Simulation summary

## Th3Au4 (space group R-3), neutral Au vacancy (site 3 of 3), 28-atom cell
PBEsol results
density of states within about 0.4 eV of the Fermi level: 1.003 states/eV per atom

## Hf2CN (space group R-3m, no. 166), neutral Hf vacancy defect, 28-atom host supercell
PBEsol results
density of states within about 0.4 eV of the Fermi level: 0.156 states/eV per atom

## GaHf2 (space group I4/mcm, no. 140)
TPSS results
density of states within about 0.4 eV of the Fermi level: 0.914 states/eV per atom

## PtCo6Mn (space group P4/mmm, no. 123)
PBEsol results
remark: doubtful
density of states within about 0.4 eV of the Fermi level: 1.572 states/eV per atom
spin polarisation near the Fermi level: -12.20 %